Simulation summary

## wurtzite aluminum nitride [P6_3mc, #186], Ga–vacancy defect pair (Ga(Al)–V(N)), net spin moment: 0 μB for charge -1, 1 μB for charge -2, metastable defect configuration for charge -1
DD-r2SCAN results
remark: a lower electronic state was found; such values missed their lab check
reorganisation energy λ for q = -1, starting at the q = -2 equilibrium geometry: 0.84 eV
Huang–Rhys factor in charge state -1, starting from the geometry of charge state -2: 23
ħΩ (charge -1, -1/-2 configuration coordinate): 30 meV
reorganisation energy λ for q = -2, starting at the q = -1 equilibrium geometry: 1.01 eV
Huang–Rhys factor in charge state -2, starting from the geometry of charge state -1: 25
ħΩ (charge -2, -1/-2 configuration coordinate): 35 meV

## gas-phase dissociative electron attachment e⁻ + MgCp(tBu) → MgCp + tBu⁻
PBE0-D3(BJ)//ωB97X-D3(BJ) results
remark: not checked against measurements
thermochemical threshold at 0 K: 2.13 eV

## interstitial H in amorphous InGaZnO4, mean over samples
HSE06 (relaxed in HSE06) + transition-state theory with r2SCAN prefactors results
remark: a learned potential made the glass; the activation energy is too high, to judge by measurements
log10 D (cm²/s) at 100 °C, q = +1: -18.3
log10 D (cm²/s) at 200 °C, q = +1: -14.8
log10 D (cm²/s) at 300 °C, q = +1: -12.4

## rhodium aluminide [Pm-3m, #221], Al-site Ge, Δμ_i ≤ 0 and vacancy E_f ≥ 0 as the only bounds on the rich limits, no limits from other compounds
DFT-r2SCAN results
remark: not checked against measurements
solution energy of Ge under Rh-rich conditions, relative to bulk Ge: -0.14 eV
solution energy of Ge under Al-rich conditions, relative to bulk Ge: 1.64 eV

## regular Si-Si bond with added H and OH near the interface of SiO2 on Si0.75Ge0.25(001) strained to Si, distance from interface 1 into the Si0.75Ge0.25: 1.6 Å
HISS results
remark: one site in one model; a metastable level in HSE06; a lower structure may be missing; its depth differs with its charge; the same calculation in HSE06 missed its lab check
ε(+2/+1) − E_VBM, Si0.75Ge0.25: 0.06 eV

## an extra Zn atom in borophosphosilicate glass with three B and two P to 14 Si, charge 0, mean over cells' lowest sites
DD-PBE0 on r2SCAN geometries results
remark: not checked against measurements; the glass is a bond-switching model
solution energy relative to an isolated Zn atom: -0.22 eV

## bixbyite In2O3 [Ia-3], Mg on In's site next to interstitial F, charge -1, spin 1/2, on the In site with 6 O at a mean 2.18 Å, about C1 symmetry
r2SCAN on HSE06 geometries results
remark: a lower, rearranged state exists
total spin-up minus spin-down population of the F atoms: 0.06 electrons
total spin-up minus spin-down population of the In atoms: -0.01 electrons
total spin-up minus spin-down population of the Mg atoms: -0.01 electrons
total spin-up minus spin-down population of the O atoms: 0.96 electrons

## niobium disilicide [P6_222, #180], V_Nb–P complex, P in a Nb vacancy surrounded by 4 Nb and 9 Si, Si host atoms displaced from ideal sites, vacancy creation included, P supplied by PH3 decomposition to H2, removed Nb to pure Nb
RPBE on rescaled r2SCAN geometries results
remark: not checked against measurements
solution energy without ZPE correction: 4.39 eV
dissolution energy with r2SCAN zero-point correction: 4.21 eV

## amorphous indium gallium oxide with an atomic In:Ga ratio of 3:1, O atom (bonded to 3 In and 1 Ga; 3.58 Å from the defect) at an O vacancy (charge +2; the missing O was bonded to 4 In; nearest metals In at 2.1 Å, In at 2.2 Å, In at 2.4 Å, In at 2.6 Å and In at 3.5 Å)
HSE06 on r2SCAN geometries results
remark: such values missed their lab check; a learned potential made the glass; the structure isn't a minimum in HSE06
¹⁷O quadrupole coupling constant (C_Q): -2.35 MHz

## SiH3 on Si-terminated C54 TiSi2(111) with preadsorbed C6H6 (1.7 nm⁻²), surface cell area 1.82 nm²
rev-vdW-DF2 results
net QTAIM charge on the adsorbate: -0.19 e
adsorbate-induced work function change: -0.02 eV
wavenumber of the stiffest harmonic adsorbate mode: 2132 cm^-1

## clean Ru(0001), band of the antisymmetric B-Cl stretch of Cl bonded to B and Ru (mixed with the Ru-B stretch of B bonded to two Cl and three Ru; one mode per cell) at the reacting site after the step BCl3 → BCl2* + Cl*, cell area 1.0 nm²
DFT-PBEsol results
remark: not checked against measurements; the product may have lower forms
per-cell infrared absorption intensity for light polarized normal to the surface: 0.1 km/mol

## the aqueous cleavage of the Si-N bond of SiF3-N(SiH3)2 (a cluster model of silicon nitride) by water (helped by H2PO4⁻), 3 further explicit waters, etchant at 1 mol/L, associative path
ωB97M-V/SMD//B3LYP-D4 results
remark: this method missed its lab check; another of the molecules may react from a side branch more easily; another path, with a much lower barrier, may be taken instead; ωB97M-V's Si-N barriers are far below those from measured etch rates
largest free energy barrier at 25 °C measured from the reactants or any preceding minimum: 41.6 kJ mol⁻¹
log10 of the per-bond transition state theory rate in s⁻¹ at 25 °C in 1 M etchant: 5.5

## vitreous GeSe2, one HF molecule, most stable site in a single supercell, center 2.86 Å from the nearest unperturbed host atom, shortest guest–host distance d(H–Se) = 2.14 Å, static
r2SCAN+rVV10 results
remark: a learned potential made the glass
net AIM charge on the molecule: -0.12 e
guest molecule bond length: 0.973 Å
max. glass-atom displacement: 0.20 Å
E_strain (glass): 0.05 eV

## quartz (silica) [P3_221, #154], P–Zr defect pair (P(Si)–Zr(Si)), charge 0, spin 1/2, about C1 symmetry, nucleus: O with 1 P at 1.60 Å and 1 Si at 1.63 Å, 1.6 Å from the atom with the most spin
DFT-HSE06 results
remark: this charge is never the stable one
smallest-magnitude principal value of the ¹⁷O hyperfine tensor: -34.5 MHz
¹⁷O HFC principal value A_ii (second largest in magnitude): -34.8 MHz
¹⁷O HFC principal value A_ii (greatest in magnitude): -51.3 MHz
core correction A_1c to the ¹⁷O Fermi-contact hyperfine coupling: 3.44 MHz

## amorphous indium zinc oxide with an atomic In:Zn ratio of 1:1, In atom (bonded to 6 O; 3.90 Å from the defect) at interstitial H (charge +1; as a hydroxyl; nearest metals Zn at 2.3 Å, Zn at 2.3 Å, Zn at 2.6 Å, In at 2.6 Å and In at 2.8 Å)
DFT-r2SCAN results
remark: not checked against measurements; a learned potential made the glass; without the cell's charged background, about 0.2 eV higher per unit of positive charge; with the core hole its sign may differ
In 1s binding energy shift without final-state effects, relative to the In average in the defect-free film: -0.24 eV
initial-state contribution to the In 1s binding energy shift, referenced to the same atom with no defect present: 0.02 eV

## α-Ga2O3 (R-3c) with 1.56 at.% of the Ga sublattice occupied by Ta (6.5×10^20 cm^-3), periodic neutral dopants, r2SCAN lattice of the undoped material, dopant site symmetry 1, SOC not included
LAK on r2SCAN geometries results
remark: the same calculation in HSE06 missed its lab check; another form is close in energy, and other methods may prefer it
Fermi energy E_F above the valence-band maximum (VBM): 4.730 eV
optical effective mass of the conduction electrons: 0.385 m_0
unscreened plasma energy ħω_p: 1.52 eV

## ruthenium dioxide [P4_2/mnm, #136], V_Ru–Cl complex, Cl adjacent to 1 O, relative to the defect-free crystal and gas-phase Cl2, pure Ru as reservoir for the removed Ru
r2SCAN+rVV10 on rescaled r2SCAN geometries results
remark: not checked against measurements; run without spin, though r2SCAN would give the crystal moments
solution energy without ZPE correction: 5.61 eV
dissolution energy with r2SCAN zero-point correction: 5.65 eV

## cobalt [Fm-3m, #225], In impurity on the (111) surface, vicinal (332) face without reconstruction, 11.3 Å terraces separated by close-packed B ledges (triangular microfacets), one ledge-attached In adatom per 7.3 Å of ledge
r2SCAN+rVV10 on rescaled PBEsol geometries results
μ(In): 0.1 μB

## amorphous gallium zinc oxide with an atomic Ga:Zn ratio of 5:1, O atom (bonded to 3 Ga; 3.57 Å from the defect) at interstitial H (charge +1; as a hydroxyl; nearest metals Ga at 2.3 Å, Zn at 2.3 Å, Ga at 2.7 Å, Ga at 3.0 Å and Ga at 3.6 Å)
LAK on r2SCAN geometries results
remark: such values missed their lab check; a learned potential made the glass
¹⁷O quadrupole coupling constant (C_Q): 5.24 MHz

## Cl-terminated Si(111) with one Cl per top-layer Si atom, etch step (*Si)2SiCl2 + F(g) → (*Si)SiCl2F + *Si• (F• breaking the Si-Si back bond; once the site has reacted with 1 Cl2), 1.15 nm² surface cell
r2SCAN+rVV10 results
remark: not checked against measurements; an adsorbed atom starts beneath the surface; includes the strain of a crowded layer
minimum ΔE_rxn over the sites sampled (separated reactants → product): -5.04 eV

## Pca2₁ HfO2 with 6.25% Y on cation sites, compensated by vacancies on 1.56% of O sites, (111) epitaxial film, -2% biaxial strain, alloy modeled by one Hf30Y2O63 SQS, polarization reversal of 32 formula units along the lowest path found without constraints
r2SCAN+rVV10 results
volume per cation site (TS): 33.03 Å³
calculated band gap E_g (at the transition state): 3.69 eV

## amorphous indium gallium oxide with an atomic In:Ga ratio of 1:5, O atom (bonded to 3 Ga; 3.57 Å from the defect) at an O vacancy (charge +2; the missing O was bonded to 3 Ga; nearest metals Ga at 1.4 Å, Ga at 2.2 Å, Ga at 2.4 Å, Ga at 3.4 Å and Ga at 3.5 Å)
DFT-r2SCAN results
remark: such values missed their lab check; a learned potential made the glass; the structure isn't a minimum in HSE06; includes a lasting rearrangement of the glass
¹⁷O quadrupole coupling constant (C_Q): 5.82 MHz
electric-field-gradient (EFG) asymmetry η: 0.39

## C on O's site with added H near the interface of amorphous SiO2 on amorphous InGaZnO4 (model 2), 6.6 Å into the amorphous InGaZnO4 from interface 1
HISS results
remark: one site in one model; the glass itself may hold the carrier; the passivant doesn't stay bonded at the defect; includes a wider rearrangement of the stack; an unsure charge correction; its depth differs with its charge; the same calculation in HSE06 missed its lab check
defect level (+7/-1) above E_V of a-InGaZnO4: 3.14 eV

## A-lanthanum oxide, La-site Sb, charge +1, spin 1/2, about C3v symmetry, nucleus: Sb with 4 O at 1.99 Å, part of the defect and with the most spin
PBEsol on HSE06 geometries results
remark: this charge is never the stable one
¹²¹Sb NQCC: 100 MHz
spin-up minus spin-down electron count in the atom's Voronoi cell: 0.332 electrons